DFT results

Crystal; Case; Functional; Remark; Mo-Br distance (breaking bond) [Å]; Mo-Br Mayer bond order (breaking bond); Si-N distance (breaking bond) [Å]; Si-N Mayer bond order (breaking bond); Mo-N distance (forming bond) [Å]; Mo-N Mayer bond order (forming bond)
gas-phase TS connecting the reactants MoO2Br2 and Si(NH2)4 with the products MoO2(NH2)Br and SiBr(NH2)3; "singlet path; second reactant: a molecular model of an amino group; surface modeled: silicon nitride"; ωB97X-V; another of the model's groups binds in the highest saddle, which may lie too low; 3.00; 0.35; 1.96; 0.77; 2.15; 0.62